Computed values

crystal & space group & functional & refractive index at long wavelengths & electronic permittivity & refractive index at 589 nm & birefringence at long wavelengths & birefringence at 589 nm & onset of direct absorption at 1 per μm [eV] \\
\hline
Mn6TiO12 & P-1 & r2SCAN+U shifted to the HSE06 gap & 2.63 & 6.89 & 3.07 & 0.203 & 0.313 & 2.03 \\